formula & space group & system & theory & result \\
\hline
tetragonal HfZr3O8 & P-4m2 & (001) in-plane biaxial strain of +1.6% & PW91 & electron band mass 0.84 m_e \\
hexagonal FeTe2 & P63/mmc & - & rev-vdW-DF2 & near-Fermi-level density of states (DOS, window half-width ≈ 0.2 eV) 0.790 states/eV per atom; near-EF spin polarization -27.87 %; largest single-site spin moment (m_max) 1.703 μ_B; total energy with respect to the Pnnm structure 180.7 meV per atom \\
tetragonal RuFe2Pt & P4/mmm & uniaxial strain ε = +1.6% along [110] & PBEsol & a 3.861 Å; c-axis lattice parameter 3.447 Å; mass per unit volume 13.18 g/cm3; nearest-neighbor distance averaged over all atoms 2.588 Å; shortest Ru–neighbor distance in the first coordination shell 2.588 Å; maximum first-shell bond length around ruthenium 2.746 Å \\
rhombohedral B6N5As & R32 & - & GFN1-xTB (tight binding) & cell volume per atom 9.5 Å³/atom \\